Computed values

AgGaSiSe4 (space group I-4) (on the lattice of AgInSiSe4) was studied in DFT-PBEsol (remark: without LO-TO splitting), where its top zone-centre optical mode equals 398 cm^-1.

AuNiSr$_2$P$_2$ (space group P$\bar{6}$m2, #187) was studied in DFT-r2SCAN, where its atomic volume equals 21.7 A^3/atom.

PtNb$_5$ (space group Cmmm, #65) was studied in DFT-HSE06, where its formation energy equals -0.30 eV per atom.

pyrite-type platinum dinitride was studied in PET-MAD-S 1.6 (machine-learned potential), where its atomic volume equals 9.4 A^3/atom.

GaAl2BP4 (space group R3m) (+2.4% biaxial strain in the (0001) plane) was studied in DFT-PBEsol, where its lowest optical phonon frequency at Γ (imaginary shown as negative) equals 74.75 cm^-1.

Al$_2$GaPAs$_2$ (space group P3m1, #156) was studied in PET-OMAD-S (machine-learned potential), where its atomic volume equals 22.0 A^3/atom.

GaVO4 (space group F-43m) (on the lattice of AlVO4) was studied in PET-OMat-S+D3(BJ) (machine-learned potential), where its lowest optical phonon frequency at Γ (imaginary shown as negative) equals -150.3 cm^-1.

Within DFT-PBEsol, Al$_2$NiPt (space group I$\bar{4}$m2, #119) is found to have a DOS near E$_F$ (about ±0.2 eV) of 0.242 states/eV per atom, a ⟨v$_F$⟩ of 7.633 10⁵ m/s, a Voigt–Reuss–Hill shear modulus of 52.83 GPa, an E$_{VRH}$ of 144.8 GPa, an intraband plasma frequency ω$_p$ (isotropic average) of 5.528 eV and a bare in-plane plasma frequency ω$_p$,ab of 6.110 eV.

half-Heusler TiPtGe (space group F-43m) was studied in PET-OMAD-S (machine-learned potential), where its atomic volume equals 17.3 A^3/atom.

NbTi$_2$Sb (space group P4/mmm, #123) was studied in DFT-r2SCAN, where its a equals 3.481 angstrom, its c-axis length equals 5.975 angstrom, its theoretical density equals 7.118 g/cm^3 and its mean nearest-neighbour distance equals 2.870 angstrom.

Within r2SCAN+D3(BJ)-ATM, IrNbZr$_2$ (space group Ama2, #40) is found to have a formation energy of -0.47 eV per atom.

In$_2$YKI$_5$Cl (space group P1, #1) was studied in DFT-PBEsol (remark: without LO-TO splitting), where its top zone-centre optical mode equals 243 cm^-1.